- gas-phase reaction Sc(Me-amd)Cp2 → Sc(CH3NC(CH3)NCH2)Cp2 + H, Me-amd: N,N'-dimethylacetamidinate: PBE0-D3(BJ) (remark: not checked against measurements) reaction enthalpy at 298 K 340.3 kJ/mol, reaction entropy at 298 K and 1 bar 105 J/(mol K)
- amorphous TiO2 with 4.1×10¹⁴ OH/cm², MoF6 adsorbed, in-plane cell area 1.46 nm²: transition-state theory on ωB97M-V//r2SCAN+rVV10 (remark: not checked against measurements; one patch of a glass that a learned potential made) Arrhenius activation energy of molecular desorption (250 °C) 0.84 eV, log10 of the rate constant of molecular desorption in s⁻¹ (150 °C) 8.1, log10 of the rate constant of molecular desorption in s⁻¹ (250 °C) 10.0, log10 of the rate constant of molecular desorption in s⁻¹ (350 °C) 11.3, log10 of the rate constant of molecular desorption in s⁻¹ (450 °C) 12.2
- uncovered TiN(100) compared with amorphous SiO2 having an OH density of 4.1 nm⁻², initial uptake of bis(cyclopentadienyl)ruthenium after the inhibitor pyridine (100 Pa; a layer with a one-molecule gap in each cell wherever it stays), precursor partial pressure 10 Pa: transition-state theory on r2SCAN+rVV10 (no better than guessing on published processes) (remark: this method missed its lab check on sticking probabilities; first steps on ideal surfaces, not a film's selectivity; one patch of a glass that a learned potential made; the limits are for a further step that takes 1 s or no time; the slab has a lower form; this approach missed its lab check on selectivity; uptake on TiN(100) is rough) lower limit of log10 of the uptake rate on TiN(100) over that on SiO2 (150 °C) -12.5, lower limit of log10 of the uptake rate on TiN(100) over that on SiO2 (250 °C) -13.3, lower limit of log10 of the uptake rate on TiN(100) over that on SiO2 (350 °C) -12.8, upper limit of log10 of the uptake rate on TiN(100) over that on SiO2 (150 °C) -2.3, upper limit of log10 of the uptake rate on TiN(100) over that on SiO2 (250 °C) -2.7, upper limit of log10 of the uptake rate on TiN(100) over that on SiO2 (350 °C) -2.9
- amorphous In-Ga oxide (In:Ga = 1:1), O atom (bonded to 3 In; 2.71 Å from the defect) at an O vacancy holding one H (charge -1; as H on metal; the missing O was bonded to 4 In; nearest metals In at 2.1 Å, In at 2.3 Å, In at 2.3 Å, In at 2.6 Å and Ga at 3.1 Å): HSE06 on r2SCAN geometries (remark: such values missed their lab check; a learned potential made the glass; it may ionize in a larger cell; metals trap two of the electrons, and in HSE06 such forms are almost never as stable as charge +1) quadrupole coupling C_Q of ¹⁷O 5.27 MHz
- first intermediate (IM1) of the aqueous B(OH)2-NHSiH3 + HF reaction (B–N cleavage, SiBN cluster model), 3 further explicit waters, etchant at 1 mol/L, associative path; at this point: adduct: B3LYP-D4/C-PCM B-N distance (bond to the leaving group) 1.523 Å, B-F distance (new bond) 1.451 Å, angle between the new bond and the bond to the leaving group 112 degrees
- methylated a-SiO2 representing SiOCH, with surface densities of 2.8 nm⁻² for Si-CH3 and 1.4 nm⁻² for OH, reaction O-H* + Si(nBu)(OH)3 → O-Si(nBu)(OH)2* + H2O (Si(nBu)(OH)3 = butyltrihydroxysilane), 1.45 nm² supercell, gas pressure 10 Pa: transition-state theory on r2SCAN+rVV10 (remark: this method missed its lab check on sticking probabilities; one patch of a glass that a learned potential made; the slab may have a lower form; with estimated vibrations) Arrhenius activation energy of the reaction from the adsorbed state (250 °C) 1.31 eV, log10 of the prefactor of the reaction from the adsorbed state in s⁻¹ (250 °C) 12.5, log10 of the rate constant of the reaction from the adsorbed state in s⁻¹ (250 °C) -0.1, log10 of the reverse rate constant in s⁻¹ (250 °C) 3.2, log10 of the reaction probability per collision (250 °C) -10.2
- scission of the Si-N bond of Si(OH)3-NHSiH3 (a Si3N4 model cluster) by H2F3⁻ in aqueous solution, associative attack at 1 molar etchant, with 3 more water molecules included explicitly: ωB97M-V/SMD//B3LYP-D4 (remark: this method missed its lab check) Gibbs energy of the reactant complex relative to the separated reactants (25 °C) 7.8 kJ/mol, Gibbs energy of the first transition state relative to the separated reactants (Si-F forms, 25 °C) 50.9 kJ/mol, Gibbs energy of the intermediate relative to the separated reactants (adduct, 25 °C) -12.2 kJ/mol, Gibbs energy of the second transition state relative to the separated reactants (Si-N breaks, 25 °C) -8.4 kJ/mol, Gibbs energy of the product complex relative to the separated reactants (25 °C) -45.2 kJ/mol
- gaseous Rh(hfac)(C2H4), name: (ethylene)(hexafluoroacetylacetonato)rhodium: binary-encounter-Bethe (BEB) theory on Hartree-Fock orbitals with an ωB97M-V threshold (remark: not checked against measurements; Hartree-Fock's electronic state may differ from DFT's) peak total electron-impact ionization cross section 25.8 Å², electron energy at the peak of the ionization cross section 98 eV
- gaseous IrClBr2, name: dibromochloroiridium: r2SCAN-D4//ωB97X-D3(BJ) (remark: not checked against measurements; a ground state's spin is unsure) adiabatic ionization energy 8.96 eV, adiabatic electron affinity 3.08 eV, anion vertical detachment energy 3.22 eV
- B-substituted SiGe (F-43m, Ge-site dopant fraction 6.25%, dopant concentration 1.5×10²¹ cm⁻³), ordered alloy supercell, periodic charge-neutral doping, pristine r2SCAN lattice constants, SOC not included: LAK on r2SCAN geometries (remark: not checked against measurements) theoretical band gap of the undoped host 1.112 eV
- freestanding Hf0.5Zr0.5O2 membrane with (011) faces and 8 cation layers, derived from the monoclinic P21/c polymorph, cations ordered in alternating Hf and Zr planes, 2 H2O per surface, in-plane cell area 38 Å²: r2SCAN+rVV10 (remark: not checked against measurements; sensitive to the arrangement of H) effective coordination number in cation layer 1 (counted from the face with the higher vacuum level) 6.1, effective coordination number in cation layer 2 (counted from the face with the higher vacuum level) 6.7, effective coordination number in cation layer 3 (counted from the face with the higher vacuum level) 6.7, effective coordination number in cation layer 4 (counted from the face with the higher vacuum level) 6.7, effective coordination number in cation layer 5 (counted from the face with the higher vacuum level) 6.7, effective coordination number in cation layer 6 (counted from the face with the higher vacuum level) 6.7
- hexagonal SiC (4H, P6₃mc) with 3.0×10²¹ As atoms/cm³ occupying 6.25% of the C positions, ordered neutral h-site dopants, 4 Si neighbors, undoped-host lattice (r2SCAN), site sym. 3m, w/o SOC: r2SCAN meta-GGA (remark: not checked against measurements; another form is close in energy, and other methods may prefer it; its carriers are neither clearly free nor bound; the valence band edge is ill-defined) theoretical mean energy of the second-lowest impurity band in the gap (above the valence band edge) 2.17 eV, theoretical bottom of the second-lowest impurity band in the gap (above the valence band edge) 1.08 eV, theoretical top of the second-lowest impurity band in the gap (above the valence band edge) 2.73 eV, filling of the second-lowest impurity band in the gap 50 %, share on As of the second-lowest impurity band in the gap 9 %, share on As's neighbors of the second-lowest impurity band in the gap 32 %
- anatase-type TiO2 with Ti-site co-doping by 1 B and 1 Ta per 8 formula units, lowest-energy config. found, stress σ = 0: HSE06 on r2SCAN+rVV10 geometries (remark: the same calculation in r2SCAN+rVV10 missed its lab check; these methods wrongly put other TiO2 phases below rutile) energy relative to the rutile phase -37.1 meV per formula unit
- gas-phase dissociation InBr3(py) → InBr3 + pyridine, py: pyridine: r2SCAN-D4//ωB97X-D3(BJ) (remark: not checked against measurements) bond dissociation energy at 0 K 1.33 eV
- TiAl3 (titanium trialuminide) in I4/mmm, W dopant on an Al site, most stable of the symmetry-inequivalent sites: RPBE on r2SCAN geometries (remark: not checked against measurements) solution energy (against bulk W and bulk Al) 1.22 eV
- monoclinic hafnium dioxide, Ir at an interstitial site, total spin moment of 0 μB in the +1 charge state and 1 μB in the 0 charge state: r2SCAN meta-GGA (remark: one charge is never the lowest (negative U); this method missed its lab check) transition level above valence band (+1/0) 4.08 eV, transition level below conduction band (+1/0) 0.51 eV
- the gas-phase ion-pair formation e⁻ + MoF5(OH) → MoF5⁺ + OH⁻ + e⁻: r2SCAN-D4//ωB97X-D3(BJ) (remark: not checked against measurements) thermochemical threshold energy at 0 K 11.23 eV
- reaction Al(CH3)2Cl* + CuI* → Al(CH3)2ClI* + Cu* on the Al-terminated θ-CuAl2(001) surface: harmonic transition-state theory on optB88-vdW//rev-vdW-DF2 (remark: the same calculation in rev-vdW-DF2 missed its lab check on barriers; only an estimate, as no saddle converged) log10 of the forward rate constant in s⁻¹ (200 °C, per site at unit coverages) 4.1, log10 of the forward rate constant in s⁻¹ (300 °C, per site at unit coverages) 5.4, log10 of the forward rate constant in s⁻¹ (400 °C, per site at unit coverages) 6.2
- a-InZnO (In:Zn = 5:1), O atom (bonded to 3 In and 1 Zn; 2.63 Å from the defect) at an O vacancy holding two H (charge +2; as one H on metal and a hydroxyl; the missing O was bonded to 4 In and 1 Zn; nearest metals Zn at 2.0 Å, In at 2.3 Å, In at 2.6 Å, In at 2.7 Å and In at 2.8 Å): r2SCAN meta-GGA (remark: such values missed their lab check; a learned potential made the glass) quadrupole coupling C_Q of ¹⁷O -1.89 MHz, field-gradient asymmetry η 0.63
- CH3NH2 adsorbed on CoAl(110) exposing both Al and Co atoms: detailed balance with unit sticking on rev-vdW-DF2 (remark: this method missed its lab check on binding energies) log10 of the desorption rate constant in s⁻¹ (200 °C) 6.0, log10 of the desorption rate constant in s⁻¹ (300 °C) 7.8, log10 of the desorption rate constant in s⁻¹ (400 °C) 9.1
- In-Ga-Zn oxide (amorphous, 10:1:1 metal atomic ratio), O atom (bonded to 3 In at 2.05 to 2.15 Å), quenched sample no. 1, free of defects: r2SCAN with semicore states (remark: such values missed their lab check; a learned potential made the glass) quadrupole coupling C_Q of ¹⁷O 3.56 MHz
- O-doped ferromagnetic Ni(100) (one Ni site substituted, 1.7 Å below the surface), O moves off-site on relaxation: RPBE on rescaled rev-vdW-DF2 geometries (remark: the same calculation in rev-vdW-DF2 missed its lab check on pure metals) substitution energy (O taken from gaseous H2O minus H2, Ni returned to ferromagnetic solid Ni) 0.88 eV, segregation energy (from the like site 5.2 Å deep, negative if this site is favored) -2.42 eV
- B/La co-substituted wurtzite AlN with cation-site fractions of 4.17% B and 4.17% La, stress-free, Al44B2La2N48 SQS supercell, one configuration, monodomain: r2SCAN+rVV10 (remark: this method missed its lab check) piezoelectric constant d33 5.7 pm/V, piezoelectric constant d31 -2.3 pm/V, piezoelectric constant d15 -3.6 pm/V, piezoelectric constant d33,f of a clamped film (along c) 4.30 pm/V
- an isolated pair of neutral Ni and Tl atoms, lowest electronic state found, head-on collision, by centre-of-mass energy: scalar-relativistic CCSD(T) (remark: not checked against measurements; lacks spin-orbit coupling, which matters here; less sure, as one determinant describes the pair poorly) distance of closest approach (at 30 eV) 1.408 Å